We ran r2SCAN and r2SCAN+rVV10 on HgC₄N₂H₄Cl₂ in C2/m and found that its static dielectric constant is 6.2.
We ran r2SCAN on GaSiO3 in P-31m and found that its rms displacement along one axis at 0 K (Ga) is 0.036 Å, its rms displacement along one axis at 0 K (Si) is 0.039 Å and its rms displacement along one axis at 0 K (O) is 0.048 Å.
When Sc3BO6 in Cmc21 is calculated with r2SCAN, the elastic constant (C11) is 361 GPa, the elastic constant (C12) is 74.6 GPa, the elastic constant (C13) is 118 GPa, the elastic constant (C22) is 271 GPa, the elastic constant (C23) is 97.1 GPa and the elastic constant (C33) is 404 GPa.
We ran r2SCAN on Ti(AsO₄)F in C2/c (remark: without LO-TO splitting) and found that its highest zone-center phonon is 956 cm-1.
We ran HSE06+SOC on electrons in AgSbTe2 in R-3m and found that its Seebeck coefficient at 900 K (doping 1e+18 per cm³) is 19 μV/K, its Seebeck coefficient at 900 K (doping 1e+19 per cm³) is 17 μV/K, its Seebeck coefficient at 900 K (doping 1e+20 per cm³) is 3 μV/K and its Seebeck coefficient at 900 K (doping 1e+21 per cm³) is -73 μV/K.
We ran r2SCAN+rVV10 on BaLaAgTe₃ in Cmcm (remark: without LO-TO splitting) and found that its highest zone-center phonon is 144 cm-1.
When LaCoGe₃ in I4mm is calculated with r2SCAN, the resistivity rise at 300 K is 0.36 % per K, the resistivity at 77 K is 4.0 μΩ cm, the resistivity of 8nm wire along best of three axes at 300 K is 40 μΩ cm, the current weighted mean free path at 300 K is 8.7 nm, the Drude lifetime at 300 K is 15 fs and the electronic thermal conductivity by Wiedemann Franz at 300 K is 28 W/(m K).
We ran r2SCAN+U on 3R-AgNiO2 in R-3m and found that its percent change of axes for 1 percent of volume (a) is 0.43 and its percent change of axes for 1 percent of volume (c) is 0.14.